Compound	Symmetry	Case	Functional	Result	expt.
MnIr3	Cmcm	-1% biaxial strain in the (001) plane	GGA-PBEsol	a 5.326 Å; b lattice parameter 9.231 Å; lattice parameter c 4.292 Å; crystal density 19.88 g cm⁻³; average nearest-neighbor distance 2.626 Å; minimum first-shell distance around Ir 2.625 Å	-
InAlO3	R3c	-	GGA-PBE	a 5.199 Å; lattice parameter c 13.52 Å; crystal density 5.977 g cm⁻³; average nearest-neighbor distance 1.951 Å	-
ScInO$_3$	R32	-	GGA-PBEsol	a 5.408 Å; lattice parameter c 14.47 Å; crystal density 5.649 g cm⁻³; average nearest-neighbor distance 2.096 Å; minimum first-shell distance around O 2.070 Å; maximum first-shell O–neighbour separation r$_{max}$ 2.269 Å	-
GeSi$_2$	P$\bar{3}$m1	+2.4% uniaxial strain parallel to [1$\bar{1}$00]	GGA-PBEsol	a 3.960 Å; lattice parameter c 9.487 Å; crystal density 3.371 g cm⁻³; average nearest-neighbor distance 2.366 Å; minimum first-shell distance around Ge 2.397 Å; maximum first-shell Ge–neighbour separation r$_{max}$ 2.456 Å	-
Sn$_2$Ge$_3$Se$_4$Te	I4mm	-	DFT-LDA	a 4.074 Å; lattice parameter c 29.04 Å; crystal density 6.193 g cm⁻³; average nearest-neighbor distance 2.720 Å	-
La$_2$Y$_3$LuO$_9$	Cm	(100)-plane biaxial strain: -2%	GGA-PBE	a 14.61 Å; b lattice parameter 3.512 Å; lattice parameter c 8.626 Å; crystal density 6.575 g cm⁻³; average nearest-neighbor distance 2.271 Å; minimum first-shell distance around La 2.300 Å	-
w-InN	-	-	GGA-PBEsol	a 3.531 Å; lattice parameter c 5.703 Å; crystal density 6.947 g cm⁻³; average nearest-neighbor distance 2.152 Å; d$_{min}$(In–any atom) 2.152 Å	a = 3.533, c = 5.693 Å (hexagonal), density 6.88 g/cm³ (hexagonal, 298 K)
BaPbHfZrO$_6$	Pmmm	+1% uniaxial strain parallel to [010]	r²SCAN	a 4.163 Å; b lattice parameter 5.953 Å; lattice parameter c 5.873 Å; crystal density 8.103 g cm⁻³; average nearest-neighbor distance 2.253 Å; minimum first-shell distance around Pb 2.937 Å	-
HfTaNbN$_3$	Imm2	-	GGA-PBEsol	a 3.108 Å; b lattice parameter 4.394 Å; lattice parameter c 9.496 Å; crystal density 12.66 g cm⁻³; average nearest-neighbor distance 2.182 Å	-
NiCu$_2$Al$_2$	R3m	-	GGA-PBEsol	a 2.684 Å; lattice parameter c 30.16 Å; crystal density 6.346 g cm⁻³; average nearest-neighbor distance 2.505 Å	-
Nb$_2$WMo	Pmm2	pressure: 12 GPa	GGA-PBE	a 3.176 Å; b lattice parameter 4.495 Å; lattice parameter c 9.017 Å; crystal density 12.01 g cm⁻³; average nearest-neighbor distance 2.733 Å; minimum first-shell distance around W 2.742 Å	-
FeNi$_2$	Cmmm	(100)-plane biaxial strain: -1.5%	GGA-PBE	a 3.597 Å; b lattice parameter 10.51 Å; lattice parameter c 3.504 Å; crystal density 8.687 g cm⁻³; average nearest-neighbor distance 2.472 Å; minimum first-shell distance around Fe 2.468 Å	unstrained FeNi2 (awaruite, Pm-3m): density 8.1 g/cm³ (natural mineral, specific gravity, minor Co, S and SiO2)
Pb$_3$ZrTi$_2$O$_9$	Pmm2	+1.5% uniaxial strain parallel to [100]	GGA-PBEsol	a 4.023 Å; b lattice parameter 11.77 Å; lattice parameter c 4.223 Å; crystal density 7.910 g cm⁻³; average nearest-neighbor distance 2.024 Å; minimum first-shell distance around Pb 2.476 Å	-
TaRu$_2$Co	P4/mmm	-	GGA-PBEsol	a 3.772 Å; lattice parameter c 3.781 Å; crystal density 13.64 g cm⁻³; average nearest-neighbor distance 2.667 Å	-
Sr$_4$TiCr$_2$O$_{10}$	Imm2	-	PBE+U	a 3.919 Å; b lattice parameter 27.94 Å; lattice parameter c 3.922 Å	-
K$_4$Li$_2$AsP	Amm2	-	GGA-PBE	a 5.938 Å; b lattice parameter 10.03 Å; lattice parameter c 8.009 Å; crystal density 1.923 g cm⁻³; average nearest-neighbor distance 2.898 Å; minimum first-shell distance around Li 2.397 Å	-
TiNbMo$_2$	C2/m	-	GGA-PBE	a 5.632 Å; b lattice parameter 8.830 Å; lattice parameter c 2.827 Å; crystal density 8.421 g cm⁻³; average nearest-neighbor distance 2.724 Å; β angle of the conventional unit cell 111.1 degrees	-
PtNiGeSi	Pmc2$_1$	(001)-plane biaxial strain: +0.5%	GGA-PBEsol	a 3.534 Å; b lattice parameter 5.924 Å; lattice parameter c 5.388 Å; crystal density 10.44 g cm⁻³; average nearest-neighbor distance 2.346 Å; minimum first-shell distance around Si 2.335 Å	-
HfTiN$_2$	P4/mmm	-	GGA-PBEsol	a 3.098 Å; lattice parameter c 4.366 Å; crystal density 10.08 g cm⁻³; average nearest-neighbor distance 2.183 Å	-
Hf6C5	C2/m	+2.4% biaxial strain in the (001) plane	GGA-PBEsol	a 5.795 Å; b lattice parameter 10.02 Å; lattice parameter c 5.616 Å; crystal density 12.28 g cm⁻³; average nearest-neighbor distance 2.251 Å; minimum first-shell distance around Hf 2.226 Å	-
InVC$_2$	R3m	(11$\bar{2}$0)-plane biaxial strain: +4.5%	GGA-PBEsol	a 3.490 Å; lattice parameter c 17.03 Å; crystal density 5.494 g cm⁻³; average nearest-neighbor distance 1.966 Å; minimum first-shell distance around V 1.816 Å; maximum first-shell V–neighbour separation r$_{max}$ 2.092 Å	-
ScAlN$_2$	P4/mmm	-	GGA-PBE	a 3.063 Å; lattice parameter c 4.352 Å; crystal density 4.066 g cm⁻³; average nearest-neighbor distance 2.166 Å	-
CuAg$_3$O$_2$	R$\bar{3}$m	-	GGA-PBE	a 6.998 Å; lattice parameter c 7.305 Å; crystal density 6.740 g cm⁻³; average nearest-neighbor distance 1.965 Å	-
CoNiGeSi	Pmn21	-2.25% uniaxial strain along [100]	GGA-PBE	a 3.179 Å; b lattice parameter 5.378 Å; lattice parameter c 5.914 Å; crystal density 7.172 g cm⁻³; average nearest-neighbor distance 2.307 Å; minimum first-shell distance around Si 2.261 Å	-